Calculations on the reaction CHNH* → CH* + NH* on Al/Cu-terminated η2-CuAl(001) (axes b < c < a) with optB88-vdW//rev-vdW-DF2 (remark: not checked against measurements) yield a reaction energy with each species adsorbed separately of 0.04 eV.